Calculations on the Y–Ga complex (Y_Al–Ga_Al) in wurtzite AlN (charge 0, atom: N with 2 Al at 1.86 Å, 1 Ga at 1.93 Å and 1 Y at 2.19 Å, 1.9 Å from the defect) with r²SCAN yield a ground-state partial charge on nitrogen from Bader analysis of -2.10 e and a Bader charge difference Δq of N (defective minus pristine crystal) of 0.31 e. With r²SCAN, we obtain for Re on Ga's site in wurtzite GaN in P63mc (charge +4, atom: N with 1 Re at 1.83 Å and 3 Ga at 2.14 Å, 1.8 Å from the defect) a ground-state partial charge on nitrogen from Bader analysis of -1.33 e and a Bader charge difference Δq of N (defective minus pristine crystal) of 0.28 e.